{"formula": "ZrSc2Fe3Pt6", "sg": "C2/m", "xc": "DFT-PBEsol", "near-Fermi-level density of states (DOS, window half-width ≈ 0.4 eV) [states/eV per atom]": 0.698, "spin polarization near the Fermi level [%]": -76.58, "G_H [GPa]": 97.86, "E_VRH [GPa]": 253.1, "largest normal-mode wavenumber at the simulation cell's Brillouin-zone center [1/cm]": 270.2, "largest on-site spin moment [μ_B]": 2.550}
{"formula": "orthorhombic CsC", "sg": "Immm, No. 71", "xc": "PET-OMat-S (machine-learned potential)", "volume per atom [Å^3/atom]": 36}
{"formula": "orthorhombic ordered PbSnS₁.₅Te₀.₅", "sg": "Amm2, No. 38", "xc": "rVV10", "ΔH_f [eV atom⁻¹]": -0.5}
{"formula": "orthorhombic ordered Mg₃Ga₀.₅Al₀.₅", "sg": "Amm2, No. 38", "xc": "DFT-r2SCAN", "intrinsic resistivity at 300 K [μΩ cm]": 11}